Computed values

crystal; space group; case; method; result
ordered Na2AgSb0.5As0.5; Amm2; -; PBE; "longitudinal wave velocity of the polycrystalline aggregate 3.320 km/s; transverse acoustic velocity vT in polycrystalline form 1.872 km/s; elastic Debye temperature θD 211.5 K"
ordered Sn0.5Ge0.5S2; I4_1/a; 2D sheet, 2-layer; HSE06@PBE; theoretical direct band gap 2.515 eV